DFT results

trigonal Tl₂TiF₆ (P3̄m1, no. 164) by SevenNet-0 (machine-learned potential) => elastic stiffness coefficient c44 7.95 GPa, Hill-averaged Poisson ratio 0.372, longitudinal wave velocity of the polycrystalline aggregate 2.375 km s⁻¹, isotropic aggregate VS 1.071 km s⁻¹, Debye temperature (elastic) 138.7 K
tetragonal PtSi₄ (P4/nbm, no. 125) by PET-OMat-S (machine-learned potential) => elastic stiffness coefficient c44 37.82 GPa
tetragonal In₃P₂As (I4̄m2, no. 119) by SevenNet-l3i5 (machine-learned potential) => elastic stiffness coefficient c44 34.43 GPa
Hf2Zr2C3 (R3m) by PET-MAD-S 1.6 (machine-learned potential) => elastic stiffness coefficient c44 58.42 GPa